We ran DFT-r2SCAN on SrLaZn₂Si₂ (#164) and found that its shear elastic modulus is 50.2 GPa, its Young's modulus of elasticity is 120 GPa, its lateral contraction ratio ν is 0.20, its ρ is 4.93 g cm⁻³, its bulk modulus (K) is 64.8 GPa and its universal elastic anisotropy index is 0.26.
When C₁₀H₁₈N₂O₇ (#7) is calculated with r2SCAN+rVV10, the C 2p orbital occupancy per atom is 2.5, the normalized first moment of the occupied C 2p projected density of states about the VBM is -5.25 eV, the H 1s orbital occupancy per atom is 0.6, the normalized first moment of the occupied H 1s projected density of states about the VBM is -5.36 eV, the O 2p orbital occupancy per atom is 4.7 and the normalized first moment of the occupied O 2p projected density of states about the VBM is -2.82 eV.